TASK on r2SCAN geometries run on β-Ga2O3 (C2/m) with Ti on 4.17% of the Ga sites (1.6×10²¹ cm⁻³), periodic array of neutral dopants, site beside 6 O, at the undoped r2SCAN lattice, site symmetry m, no spin-orbit coupling (remark: not checked against measurements) finished: net magnetic moment per dopant = 1 Bohr magnetons, atom-resolved magnetic moment M(Ti) = 0.93 Bohr magnetons, magnetization on the sites adjacent to Ti = -0.10 Bohr magnetons
harmonic transition-state theory on r2SCAN+rVV10//rev-vdW-DF2 run on SiBr₂(ads) → SiBr(ads) + Br(ads) on TiSi(210) (Si termination, b < c < a setting) (remark: the same calculation in rev-vdW-DF2 missed its lab check on barriers) finished: log10 of the rate constant of the forward reaction in s⁻¹ at 200 °C = 10.8, log10 of the rate constant of the forward reaction in s⁻¹ at 300 °C = 11.2, log10 of the rate constant of the forward reaction in s⁻¹ at 400 °C = 11.4, lg(k_rev/s⁻¹) at 300 °C, site-normalised, unit coverages = 11.5, log10 of the fraction of gas-phase collisions with the surface that lead to reaction at 300 °C = 0.0
optB88-vdW//r2SCAN+rVV10 run on a-HfO₂ with an OH site density of 6.7 sites/nm², reaction O-H* + MoO2Cl2 → O-MoOCl2(OH)*, lateral cell area: 1.19 nm² (remark: not checked against measurements; one patch of a glass that a learned potential made) finished: ΔEr for forming the adsorbed products from the non-interacting reactants = -1.44 eV
HSE06 hybrid DFT run on alpha-quartz SiO₂, Ir at the Si position finished: dNN(Ir–O) at q = -4 = 2.09 Å, off-center distance of the Ir dopant, charge state -4 = 1.13 Å
DFT (PBEsol) run on Mo (Im3̄m, #229), Mo-site Au impurity at the mixed dislocation (b = 1/2⟨111⟩, character angle 71°), slip vector 1/2⟨111⟩ on (110), line sense along ⟨111⟩, one defect per 8.1 Å of dislocation length finished: nearest-neighbor distance of Au at the dislocation core = 2.65 Å, net charge of Au at the dislocation core from Löwdin population analysis = 0.53 e, separation between the most favourable binding site and the centre of the dislocation core = 2.1 Å, excess Voronoi volume of its most stable site in the clean dislocation core = 12.4 %
HSE06 hybrid DFT run on V_O defect in the interface region of a-Al₂O₃ on a-InGaZn₄O₇, 2.6 Å into the amorphous InGaZn4O7 from interface 2, total charge +1, reaction: H in the O vacancy → the vacancy + H on a nearby anion (remark: one path at one site in one model; not checked against measurements) finished: ETS − EIS = 1.56 eV
PBE0-D3(BJ) run on gas-phase reaction Ir(hfac)(C2H4)2 → Ir(C2H4)2 + hfac, hfac: hexafluoroacetylacetonato (remark: not checked against measurements) finished: bond dissociation enthalpy (BDE) at 298 K = 387.0 kJ/mol, reaction entropy change at 298 K, 1 bar = 226 J/(mol K)
B3LYP-D4/C-PCM with 12 explicit outer waters run on [Co(C₄H₄O₅)(H₂O)₃] dissolved in water, octahedral, quartet, ligand bound by 1 alcohol OH and 2 carboxyl O, protonated at coordinated alcohol O; ligand, in any protonation state: L-malate finished: mean cobalt–carboxyl oxygen bond length = 2.080 Å, mean bond length from Co to the ligand's alcohol OH = 2.138 Å, average Co–O distance to the coordinated water molecules = 2.151 Å, number of solute–outer water hydrogen bonds with the solute as donor = 7, number of hydrogen bonds accepted from outer-sphere water molecules = 7